tetragonal molybdenum germanide Mo5Ge3 [I4/mcm], -2.25% uniaxial strain along [110] by r²SCAN → density of states within about 0.4 eV of the Fermi energy 0.642 states/eV per atom, E_strained − E_unstrained 7.935 meV/atom, σ_uniaxial (tensile > 0) -7.584 GPa
Sr8Ir4CoPd3 [R3m] by HSE06 → density of states within about 0.4 eV of the Fermi energy 0.424 states/eV per atom, spin polarisation in the vicinity of the Fermi level -6.92 %, maximum local spin moment 2.116 μ_B
monoclinic neptunium disilicide (NpSi2) [C2/c], +4.5% biaxial strain in the (001) plane, other dimensions held by HSE06 → density of states within about 0.4 eV of the Fermi energy 0.483 states/eV per atom
Cd4Zn3S2Se5 [R3m] by BEEF-vdW → density of states within about 0.4 eV of the Fermi energy 0.276 states/eV per atom